{"formula": "Y6TeS12", "sg": "R-3", "xc": "PET-OMat-S (machine-learned potential)", "shear modulus (Hill average) [GPa]": 10.32, "Young's modulus (Hill average) [GPa]": 29.29, "elastic constant C11 [GPa]": 88.26, "elastic constant C12 [GPa]": 58.13, "elastic constant C13 [GPa]": 45.34, "elastic constant C33 [GPa]": 77.63}
{"formula": "Ca2AgInSe4", "sg": "I-42m", "xc": "DFT-PBEsol", "volume [Å³/atom]": 30.7}
{"formula": "TaCoAl5", "sg": "P4/mmm", "xc": "optB86b-vdW", "volume [Å³/atom]": 15.3}
{"formula": "HfAl5", "sg": "Cmmm", "case": "uniaxial [001] strain of +1%", "xc": "PET-OMat-S (machine-learned potential)", "remark": "without LO-TO splitting", "highest zone-center phonon frequency [cm-1]": 298}
{"formula": "GeSiS4", "sg": "I-4", "xc": "DFT-PBEsol", "birefringence (extraordinary less ordinary index)": 0.051}
{"formula": "K2Lu4TaNbO12", "sg": "Cm", "xc": "DFT-r2SCAN", "density [g/cm³]": 7.692, "mean distance to the nearest neighbour [Å]": 2.066, "lattice constant a [Å]": 12.14, "lattice constant b [Å]": 5.493, "lattice constant c [Å]": 8.368, "β of the conventional cell [°]": 105.8}
{"formula": "CsCdP", "sg": "P-6m2", "xc": "DFT (LDA)", "mean electron effective mass [m_e]": 0.07}
{"formula": "Ba2CaTe3", "sg": "P-3m1", "xc": "SevenNet-l3i5 (machine-learned potential)", "elastic constant C44 [GPa]": 17.25, "Poisson's ratio (Hill average)": 0.300, "longitudinal speed of sound in a polycrystal [km/s]": 3.169, "transverse speed of sound in a polycrystal [km/s]": 1.693, "elastic Debye temperature [K]": 164.6}